DFT results

* CH3NH* dissociation to CH3* + NH* on NiSi2(111)-Si: r2SCAN+rVV10//rev-vdW-DF2 (remark: the same calculation in rev-vdW-DF2 missed its lab check) activation barrier from the adsorbed reactant 2.84 eV
* interstitial N at the Σ3 (111)[1-10] symmetric tilt grain boundary in NiAl with the CsCl structure, one segregated atom for every 0.57 nm² of boundary: RPBE (remark: not checked against measurements) segregation energy from an interstitial site in bulk NiAl (negative if bound) (most stable site) -1.08 eV
* low quartz (SiO2), vacancy–vacancy defect pair (Va_O–Va_O), charge -1, spin 1/2, about C2 symmetry, nucleus: O with 2 Si at 1.61 Å, 3.67 Å from the atom with the most spin, mean of 2 alike: r2SCAN on HSE06 geometries quadrupole coupling eQVzz/h of ¹⁷O -5.34 MHz, net spin on the atom (in its Voronoi cell) 0.016 electrons
* AlN (0001) face bearing NH3 on one in four first-layer Al atoms and NH2 on all the others, once F has displaced 9.0 NH2/nm², in-plane supercell area: 1.00 nm2: HSE06//r2SCAN+rVV10 (remark: the polar slab has an unscreened field) shift of the vacuum level from the unmodified surface (against the potential deep in the slab) 1.89 eV